DFT-r2SCAN gives Nb2CuP (P21/m) an electronic DOS at the Fermi energy of 0.31 per eV per atom.
DFT-r2SCAN gives Sc3Ru2Zn (P4/mmm) an electronic DOS at the Fermi energy of 0.63 per eV per atom.